When a Li substitutional on Mg (LiMg) in tetragonal MgZnGaAl₂ [#107] (1 of 5 replaced) is calculated with PET-MAD-S 1.6 (machine-learned potential), the energy of substitution is -0.4 eV.
When a neutral Li interstitial in HgGa2S2Se2 [C2] (35-atom cell, from the pure elements) is calculated with SOGGA (remark: doubtful: it includes the strain energy of another functional's geometry), the formation enthalpy is -1.0 eV.